## tetragonal Hf3Si2 [P4/mbm, tetragonal], (110)-plane biaxial strain: -3%
HSE03 results
theoretical band gap: 0.0 eV

## monoclinic Ga3BNAs3 [Cm, monoclinic]
rev-vdW-DF2 results
DOS near EF (about ±0.2 eV): 0.089 states/eV per atom

## tetragonal Ta3NbMo2 [P4/mmm, tetragonal]
GGA-PBEsol results
minimum optical phonon frequency ω_min at the Γ point (imaginary modes negative): 60.13 cm^-1

## FeRuRhGe [F-43m]
GGA-PBEsol results
mean atomic volume: 13 Å³ per atom

## rhombohedral In4AlNSb4 [R3m, rhombohedral]
HSEsol results
DOS near EF (about ±0.2 eV): 0.110 states/eV per atom

## orthorhombic Rb2LiBi [Cmcm, orthorhombic]
GGA-PBEsol results
shear modulus (VRH average): 6.61 GPa
Hill Young's modulus EH: 16.91 GPa
Poisson's ratio from the Hill-averaged bulk and shear moduli: 0.279
speed of sound (longitudinal, polycrystalline): 2.320 km s⁻¹
transverse sound velocity vt of the polycrystalline aggregate: 1.285 km s⁻¹

## tetragonal Mg4RhAg [P4/mmm, tetragonal]
N12 results
remark: without LO-TO splitting
highest-frequency Γ mode without LO–TO splitting: 329 cm^-1

## rhombohedral CsAcSeTe [R3m, rhombohedral], under uniaxial strain of -0.8% in the [0001] direction
GGA-PBEsol results
minimum optical phonon frequency ω_min at the Γ point (imaginary modes negative): 49.30 cm^-1